Computed values

Crystal & Symmetry & Case & Method & Remark & Result \\
\hline
monoclinic Li$_{6}$Hf$_{2}$O$_{7}$ & C2/c & -1.5% (001) biaxial strain & PBE & - & longest center-to-vertex distance in the Li coordination polyhedron 2.420 Å; ε$_{⊥}$ (normal to the (001) plane) 0.792 % \\
monoclinic NaLiPd$_{6}$ & C2/m & -2% (001) biaxial strain & r²SCAN & - & longest center-to-vertex distance in the Li coordination polyhedron 2.784 Å; ε$_{⊥}$ (normal to the (001) plane) 2.569 % \\
orthorhombic Li$_{5}$PS$_{4}$Cl$_{2}$ & Amm2 & ε_[010] = -0.75%, uniaxial & r²SCAN & - & longest center-to-vertex distance in the Li coordination polyhedron 2.706 Å \\
monoclinic LiAg$_{3}$Cl$_{4}$ & C2/m & -1.5% (001) biaxial strain & PBE & - & longest center-to-vertex distance in the Li coordination polyhedron 2.721 Å; ε$_{⊥}$ (normal to the (001) plane) 2.043 % \\
orthorhombic Li$_{2}$HOCl & Pnma & - & PBEsol & - & longest center-to-vertex distance in the Li coordination polyhedron 1.929 Å \\
orthorhombic LiBiTi$_{2}$O$_{6}$ & Pmm2 & ε_[100] = +2.4%, uniaxial & PBE & - & longest center-to-vertex distance in the Li coordination polyhedron 2.039 Å; average strain perpendicular to the loading direction -1.227 % \\
monoclinic NaLiMn$_{2}$S$_{4}$ & Pm & -3% (001) biaxial strain & PBE & - & longest center-to-vertex distance in the Li coordination polyhedron 2.340 Å; ε$_{⊥}$ (normal to the (001) plane) 2.086 % \\
orthorhombic Li$_{6}$CoMnN$_{4}$ & I222 & - & PBEsol & doubtful & longest center-to-vertex distance in the Li coordination polyhedron 2.446 Å \\